Calculated properties

formula  symmetry  functional  remark  enthalpy of mixing ΔH_mix from the Fd-3m end members PbIn2O4 and PbGa2O4 [meV/atom]
lead indium gallium oxide (PbInGaO4)  Imma, no. 74  r2SCAN  doubtful: the cell and its end members may not have kept one structure  -22.12
Pb2In3GaO8  R-3m  SCAN  doubtful: it includes the strain energy of another functional's geometry  -13.48